Computed values

1. orthorhombic Ag₂AuCo (space group #25), in the unit cell of IrAuAg₂: optB88-vdW D(E) averaged from about 0.2 eV below to about 0.2 eV above EF 1.101 states/eV per atom, degree of spin polarisation around EF -75.69 %, maximum spin magnetic moment on a single atom 1.802 μB